First-principles data

A neutral O vacancy (V_O) in trigonal SrAs2O6 [P-31m, #162] (O-rich) was studied in r²SCAN, where its formation energy equals 4.2 eV.
Within r²SCAN, a neutral Cd vacancy in BeCdGe2As4 [I-4] (Cd-rich) is found to have a formation energy of 2.1 eV.
A neutral N vacancy (V_N) in rhombohedral ThHfN2 [R-3m, #166] (N-rich) was studied in r²SCAN, where its formation energy equals 4.1 eV.
Within r2SCAN+rVV10, a neutral Ag vacancy (V_Ag) in tetragonal Ag2MgGeTe4 [I-4, #82] (Ag-rich) is found to have a formation energy of 0.4 eV.
Within r²SCAN, a neutral S vacancy in CuGeAsS [R3m] (S-rich) is found to have a formation energy of 1.7 eV.
Within r2SCAN+rVV10, a neutral Ag vacancy (V_Ag) in orthorhombic AgMgF3 [Pnma, #62] (Ag-rich) is found to have a formation energy of 1.5 eV.
A neutral La vacancy (V_La) in monoclinic lanthanum niobate (La-rich) was studied in r²SCAN, where its formation energy equals 14.3 eV.
Within r2SCAN+rVV10, a neutral Te vacancy (V_Te) in tetragonal Zn2GeTe4 [I-42m, #121] (Te-rich) is found to have a formation energy of 1.8 eV.
A neutral Al vacancy (V_Al) in hexagonal Cr3AlC2 [P-6m2, #187] (Al-rich) was studied in r²SCAN, where its formation energy equals 2.5 eV.
A neutral O vacancy in Ba5Nb5O17 [Immm] (O-rich) was studied in GGA-PBEsol, where its formation energy equals 4.5 eV.
A neutral Cd vacancy (V_Cd) in orthorhombic Y11Pd4Cd9 [Cmmm, #65] (Cd-rich) was studied in r²SCAN, where its formation energy equals 1.7 eV.
A neutral O vacancy (V_O) in orthorhombic ZnPdPt2O6 [Cmmm, #65] (O-rich) was studied in r²SCAN, where its formation energy equals 2.5 eV.
Within HSE, a neutral S vacancy in Na2CdGeS4 [Pmn21] (S-rich) is found to have a formation energy of 2.0 eV.
Within r²SCAN, a neutral La vacancy (V_La) in hexagonal LaRh3Ga2 [P6/mmm, #191] (La-rich) is found to have a formation energy of 4.3 eV.
A neutral In vacancy in BiInS2 [R-3m] (In-rich) was studied in r²SCAN, where its formation energy equals 0.5 eV.
A neutral S vacancy in La3AsS6 [Cmc21] (S-rich) was studied in r²SCAN, where its formation energy equals 2.1 eV.
A neutral Ag vacancy (V_Ag) in orthorhombic Y2AgSe [Cmcm, #63] (Ag-rich) was studied in r2SCAN+rVV10, where its formation energy equals 1.3 eV.
Within r²SCAN, a neutral Al vacancy (Vac_Al) in hexagonal V3AlC2 [P63/mmc, #194] (Al-rich) is found to have a formation energy of 2.6 eV.
Within r²SCAN, a neutral C vacancy in Zr3Al4C6 [R-3m] (C-rich) is found to have a formation energy of 0.0 eV.
Within r²SCAN, a neutral K vacancy (V_K) in triclinic K2Cd(SeO4)2·2H2O [P-1, #2] (K-rich) is found to have a formation energy of 6.2 eV.
A neutral O vacancy (V_O) in monoclinic BaIrO3 (barium iridate) [C2/c, #15] (O-rich) was studied in r²SCAN, where its formation energy equals 2.8 eV.
Within r²SCAN, a neutral Ge vacancy in Zr3GeN2 [P63/mmc] (Ge-rich) is found to have a formation energy of 1.8 eV.
Within r2SCAN+rVV10, a neutral Cd vacancy in AgCdAlTe3 [Cm] (Cd-rich) is found to have a formation energy of 1.5 eV.
Within r2SCAN+U, a neutral vanadium vacancy (Vac_V) in tetragonal MgV4O9 [P4/n, #85] (V-rich) is found to have a formation energy of 5.2 eV.